Calculated properties

crystal & space group & case & experiment & method & remark & result \\
\hline
silver platinum fluoride Ag$_3$PtF$_7$ & Cm & neutral fluorine vacancy defect (Vac$_\text{F}$) (site 2 of 5), 33-atom cell & - & DD-r²SCANH & - & theoretical ε(lowest unoccupied) − ε(highest occupied) 2.767 eV; total magnetization of the cell 1 μB; largest on-site spin moment 0.488 μB \\
HfZr3Al2C2 & P3m1 & - & - & DFT (r2SCAN) & - & unit cell dimension a 3.304 Å; lattice parameter c 14.54 Å \\
InGaSTe & P-3m1 & sheet, 2 layers & - & r²SCAN+rVV10 & - & electron affinity χ 4.48 eV \\
Ta2V2CN3 & P3m1 & (11-20) surface, 4.7 Å film & - & hybrid DFT (HSE06) & - & theoretical electronic band gap 0.00 eV \\
niobium vanadium carbide NbVC & P3m1 & - & - & DFT (PBEsol) & - & density of states N(E) averaged over approximately E$_F$ ± 0.4 eV 0.628 states/eV per atom \\
SbAs$_2$Se$_6$ & C2/c & (010) surface plane, 10.4 Å film & - & DFT (r2SCAN) & - & work function φ 5.48 eV \\
yttrium cobalt silicide Y$_2$CoSi$_2$ & C2/m & (010) surface plane, 6.1 Å film & - & HSE12 & doubtful: it includes the strain energy of another functional's geometry & surface energy 1.65 J/m2 \\
MnZnCr4S8 & I-4m2 & Ti substituting for Cr, 1 in 8 & - & r²SCAN50 & doubtful & theoretical largest energy gap near the Fermi level 4.824 eV \\
scandium aluminum nitride ScAl$_3$N$_4$ & P3m1 & mercury incorporated on the aluminum sublattice (Hg$_\text{Al}$) (site 4 of 6), 1 in 18 & - & SevenNet-0 (machine-learned potential) & - & substitution energy E$_{sub}$ 5.59 eV \\
Sc2TaC2 & C2/c & - & - & r²SCAN+D3(BJ)-ATM & - & ΔH$_f$ -0.79 eV/atom \\
calcium copper oxide CaCu$_2$O$_4$ & I4$_1$/a & gold incorporated on the copper sublattice (Au$_\text{Cu}$), 1 in 8 & - & HSE12 & - & theoretical largest energy gap near the Fermi level 2.578 eV; theoretical ε(lowest unoccupied) − ε(highest occupied) 2.578 eV \\
NaFeO2 & Pc & - & NaFeO2 (β, Pna21): ordered moment 4.2 μB (for Fe, 290 K) & r²SCAN+rVV10 & - & largest on-site spin moment 3.682 μB \\